Computed values

formula; case; theory; remark; result
5-atom molybdenum cluster on the (111) surface of platinum; lowest-lying isomer found, unreacted with the support; RPBE; "the same calculation in r2SCAN+rVV10 missed its lab check; rests on an intact structure that is metastable against reacting with the surface"; "binding energy per atom relative to isolated adatoms (positive = bound) 0.38 eV; energy required to detach a single atom from the cluster onto the bare surface as an isolated adatom 0.26 eV; energy per atom relative to the bulk metal 0.96 eV; E_b/n relative to isolated gas-phase atoms (positive = bound) 4.69 eV; binding energy relative to separate adsorbed clusters of 3 and 2 atoms (positive if bound) 0.56 eV"
3-atom Cu nanocluster on OH- and H-functionalized Si(100)-(2×1) (one of each per dimer, all OH along one edge of the row); lowest-lying isomer found, unreacted with the support; rev-vdW-DF2; "the same calculation in r2SCAN+rVV10 missed its lab check; an atom lies within the surface; includes the cost of raising sunken adatoms to the surface; rests on an intact structure that is metastable against reacting with the surface; the flat form isn't level"; "binding energy per atom relative to isolated adatoms (positive = bound) 0.43 eV; energy required to detach a single atom from the cluster onto the bare surface as an isolated adatom 0.50 eV"
Ir 5-atom cluster supported on TiN(111) with a complete NH layer occupying the next layer of N sites; lowest-lying isomer found, unreacted with the support; PBEsol; "the same calculation in r2SCAN+rVV10 missed its lab check; rests on an intact structure that is metastable against reacting with the surface; an idealized termination"; "binding energy per atom relative to isolated adatoms (positive = bound) 0.75 eV; energy required to detach a single atom from the cluster onto the bare surface as an isolated adatom 1.17 eV; energy per atom relative to the bulk metal 3.20 eV; E_b/n relative to isolated gas-phase atoms (positive = bound) 5.18 eV; binding energy relative to separate adsorbed clusters of 3 and 2 atoms (positive if bound) 2.67 eV"
Ag_4/θ-TaN(0001):NH (1 ML, on the next N sites); lowest-lying isomer found, unreacted with the support; r2SCAN+rVV10; "this method missed its lab check; a larger cell may hold a lower, longer shape; the program warned about an electronic state; the slab's magnetism may be an artefact; a cluster changed between flat and heaped in this method; an idealized termination"; "binding energy per atom relative to isolated adatoms (positive = bound) 1.11 eV; energy required to detach a single atom from the cluster onto the bare surface as an isolated adatom 1.27 eV; energy per atom relative to the bulk metal 1.53 eV; E_b/n relative to isolated gas-phase atoms (positive = bound) 1.64 eV; binding energy relative to separate adsorbed clusters of 2 and 2 atoms (positive if bound) 1.11 eV"
3-atom W cluster on bare NiSi(010), in the setting Pnma, whose b is the shortest axis; lowest-energy structure found, surface reactions included; r2SCAN+rVV10; "this method missed its lab check; may include a change of the surface itself; it reacts with the surface, and a lower structure may well be missing; the thin slab distorts; the surface is metastable, as it has a lower form"; "binding energy per atom relative to isolated adatoms (positive = bound) 0.56 eV; energy per atom relative to the bulk metal 0.96 eV; E_b/n relative to isolated gas-phase atoms (positive = bound) 7.39 eV"
a 6-atom Mn cluster on bare AlN(10-10); lowest form found, unreacted with the surface; rev-vdW-DF2; "the same calculation in r2SCAN+rVV10 missed its lab check; a larger cell may hold a lower, longer shape"; "binding energy per atom relative to isolated adatoms (positive = bound) 0.55 eV; energy required to detach a single atom from the cluster onto the bare surface as an isolated adatom 0.28 eV; E_b/n relative to isolated gas-phase atoms (positive = bound) 2.65 eV; binding energy relative to separate adsorbed clusters of 4 and 2 atoms (positive if bound) 0.96 eV; binding energy relative to separate adsorbed clusters of 3 and 3 atoms (positive if bound) 1.30 eV"
silver cluster (n = 6) on a monolayer WSe2 support; lowest-lying isomer found, unreacted with the support; HSE06+D3(BJ)//r2SCAN+rVV10; the same calculation in r2SCAN+rVV10 missed its lab check; "binding energy per atom relative to isolated adatoms (positive = bound) 1.09 eV; E_b/n relative to isolated gas-phase atoms (positive = bound) 1.85 eV; binding energy relative to separate adsorbed clusters of 4 and 2 atoms (positive if bound) 2.08 eV"
3-atom Rh cluster on the bare, p(2×2)-reconstructed Ge(100) surface with buckled dimers; lowest-energy structure found, surface reactions included; r2SCAN+rVV10; "this method missed its lab check; an atom lies within the surface; may include a change of the surface itself; it reacts with the surface, and a lower structure may well be missing"; binding energy per atom relative to isolated adatoms (positive = bound) 0.74 eV
Pt_2 on 2D hexagonal BN (monolayer); lowest-lying isomer found, unreacted with the support; HSE06+D3(BJ)//r2SCAN+rVV10; the same calculation in r2SCAN+rVV10 missed its lab check; "binding energy per atom relative to isolated adatoms (positive = bound) 0.59 eV; energy required to detach a single atom from the cluster onto the bare surface as an isolated adatom 1.17 eV; E_b/n relative to isolated gas-phase atoms (positive = bound) 2.08 eV"
3-atom Cu cluster on the hydroxylated α-Al2O3(0001) surface (bridging OH density 15.3 nm⁻²); lowest-lying isomer found, unreacted with the support; rev-vdW-DF2; the same calculation in r2SCAN+rVV10 missed its lab check; "binding energy per atom relative to isolated adatoms (positive = bound) 0.92 eV; energy per atom relative to the bulk metal 1.83 eV; E_b/n relative to isolated gas-phase atoms (positive = bound) 1.77 eV"
copper cluster (n = 4) on a bare WC(0001) substrate with an tungsten-terminated surface; lowest-lying isomer found, unreacted with the support; PBEsol; the same calculation in r2SCAN+rVV10 missed its lab check; "binding energy per atom relative to isolated adatoms (positive = bound) 0.22 eV; energy required to detach a single atom from the cluster onto the bare surface as an isolated adatom 0.34 eV; energy per atom relative to the bulk metal 0.11 eV; E_b/n relative to isolated gas-phase atoms (positive = bound) 3.97 eV; binding energy relative to separate adsorbed clusters of 2 and 2 atoms (positive if bound) 0.69 eV"
a 4-atom Cu cluster on Si0.5Ge0.5(100)-(2×1), with one H on each dimer atom; lowest form found, unreacted with the surface; rev-vdW-DF2; "the same calculation in r2SCAN+rVV10 missed its lab check; an atom lies within the surface; includes the cost of raising sunken adatoms to the surface; rests on an intact structure that is metastable against reacting with the surface; the flat form isn't level"; "binding energy per atom relative to isolated adatoms (positive = bound) 0.61 eV; energy required to detach a single atom from the cluster onto the bare surface as an isolated adatom 0.92 eV"
Ir_4 adsorbed on F-covered α-cristobalite SiO2(101) (4.9 F/nm²); lowest-lying isomer found, unreacted with the support; HSE06+D3(BJ)//r2SCAN+rVV10; "the same calculation in r2SCAN+rVV10 missed its lab check; an atom lies within the surface; rests on an intact structure that is metastable against reacting with the surface"; binding energy per atom relative to isolated adatoms (positive = bound) 2.55 eV
tungsten cluster (n = 4) on a monolayer MoSe2 support; lowest-lying isomer found, unreacted with the support; r2SCAN+rVV10; "this method missed its lab check; rests on an intact structure that is metastable against reacting with the surface"; "binding energy per atom relative to isolated adatoms (positive = bound) 2.77 eV; energy required to detach a single atom from the cluster onto the bare surface as an isolated adatom 4.75 eV; energy per atom relative to the bulk metal 4.00 eV; E_b/n relative to isolated gas-phase atoms (positive = bound) 4.35 eV; binding energy relative to separate adsorbed clusters of 2 and 2 atoms (positive if bound) 6.01 eV"
a 3-atom W cluster on monolayer MoS2; lowest form found, unreacted with the surface; rev-vdW-DF2; "the same calculation in r2SCAN+rVV10 missed its lab check; rests on an intact structure that is metastable against reacting with the surface"; "binding energy per atom relative to isolated adatoms (positive = bound) 2.25 eV; energy per atom relative to the bulk metal 4.18 eV; E_b/n relative to isolated gas-phase atoms (positive = bound) 4.55 eV"
2-atom gold cluster on the (111) surface of iridium; lowest-lying isomer found, unreacted with the support; PBEsol; the same calculation in r2SCAN+rVV10 missed its lab check; "binding energy per atom relative to isolated adatoms (positive = bound) 0.09 eV; energy required to detach a single atom from the cluster onto the bare surface as an isolated adatom 0.18 eV; energy per atom relative to the bulk metal 0.28 eV; E_b/n relative to isolated gas-phase atoms (positive = bound) 3.45 eV"
Mo2/Mo(110); lowest-lying isomer found, unreacted with the support; RPBE; the same calculation in r2SCAN+rVV10 missed its lab check; "binding energy per atom relative to isolated adatoms (positive = bound) 0.18 eV; energy required to detach a single atom from the cluster onto the bare surface as an isolated adatom 0.36 eV; energy per atom relative to the bulk metal 0.76 eV; E_b/n relative to isolated gas-phase atoms (positive = bound) 4.89 eV"
a 2-atom Ir cluster on W(110); lowest form found, unreacted with the surface; r2SCAN+rVV10; this method missed its lab check; "binding energy per atom relative to isolated adatoms (positive = bound) 0.01 eV; energy required to detach a single atom from the cluster onto the bare surface as an isolated adatom 0.01 eV; energy per atom relative to the bulk metal -0.19 eV; E_b/n relative to isolated gas-phase atoms (positive = bound) 7.76 eV"
2-atom Cu cluster on chlorinated monoclinic HfO2(-111), with 2.3 terminal Cl and 6.9 bridging Cl per nm²; lowest-energy structure found, surface reactions included; PBEsol; "the same calculation in r2SCAN+rVV10 missed its lab check; it reacts with the surface, and a lower structure may well be missing"; "binding energy per atom relative to isolated adatoms (positive = bound) 0.24 eV; energy per atom relative to the bulk metal 1.88 eV; E_b/n relative to isolated gas-phase atoms (positive = bound) 2.20 eV"
a 3-atom Ir cluster on Rh(111); lowest form found, unreacted with the surface; PBEsol; the same calculation in r2SCAN+rVV10 missed its lab check; "binding energy per atom relative to isolated adatoms (positive = bound) 0.86 eV; energy required to detach a single atom from the cluster onto the bare surface as an isolated adatom 1.48 eV; energy per atom relative to the bulk metal 1.67 eV; E_b/n relative to isolated gas-phase atoms (positive = bound) 6.71 eV"
Au_5 cluster on the clean GaAs(110) surface; lowest-lying isomer found, unreacted with the support; r2SCAN+rVV10; "this method missed its lab check; may include a change of the surface itself; a larger cell may hold a lower, longer shape; the flat form isn't level"; "binding energy per atom relative to isolated adatoms (positive = bound) 0.58 eV; energy required to detach a single atom from the cluster onto the bare surface as an isolated adatom 0.53 eV; energy per atom relative to the bulk metal 0.77 eV; E_b/n relative to isolated gas-phase atoms (positive = bound) 3.05 eV; binding energy relative to separate adsorbed clusters of 3 and 2 atoms (positive if bound) 0.20 eV"
2-atom cobalt cluster on the (0001) surface of ruthenium; lowest-lying isomer found, unreacted with the support; RPBE; the same calculation in r2SCAN+rVV10 missed its lab check; "binding energy per atom relative to isolated adatoms (positive = bound) 0.06 eV; energy required to detach a single atom from the cluster onto the bare surface as an isolated adatom 0.13 eV; energy per atom relative to the bulk metal 0.75 eV; E_b/n relative to isolated gas-phase atoms (positive = bound) 3.60 eV"
a 5-atom Sb cluster on monolayer WS2; lowest form found, unreacted with the surface; r2SCAN+rVV10; this method missed its lab check; "binding energy per atom relative to isolated adatoms (positive = bound) 2.03 eV; energy required to detach a single atom from the cluster onto the bare surface as an isolated adatom 1.45 eV; E_b/n relative to isolated gas-phase atoms (positive = bound) 2.26 eV; binding energy relative to separate adsorbed clusters of 3 and 2 atoms (positive if bound) 2.39 eV"
3-atom iridium cluster on the (111) surface of aluminum; lowest-energy structure found, surface reactions included; r2SCAN+rVV10; "this method missed its lab check; may include a change of the surface itself; it reacts with the surface, and a lower structure may well be missing"; "binding energy per atom relative to isolated adatoms (positive = bound) 1.91 eV; energy per atom relative to the bulk metal -1.05 eV; E_b/n relative to isolated gas-phase atoms (positive = bound) 8.62 eV"